DFT results

Compound & Symmetry & System & Functional & Remark & Density of states within about 0.2 eV of the Fermi level [states/eV per atom] \\
\hline
(100)-oriented Mg2ScSn3 surface & Cmmm & 6.7 Å thick & r2SCAN+D3(BJ)-ATM & doubtful & 0.582 \\
VMo2 & P21/m & (010) surface, 10.9 Å film & HISS & - & 0.604 \\
RhAu4 & - & (101) thin film, t_film ≈ 10 Å, surface ∥ parent {531}_cubic, outermost Au → Ag & PBEsol & doubtful & 0.852 \\
Ti2NbGe6 & C222 & (001) surface, 20.2 Å film & vdW-DF2 & - & 0.575 \\
VNi2Ga & I4/mmm & (100) surface, 3.9 Å film & LDA & - & 0.836 \\
(100)-oriented ScGeSe surface & P4/nmm & 11.0 Å thick & r2SCAN+rVV10 & doubtful & 0.291 \\
K2PdNiH6 & P-3m1 & - & LDA & - & 0.112 \\
Nb2O2F3 & C2/c & (001) surface, 8.1 Å film & r²SCAN & - & 0.406 \\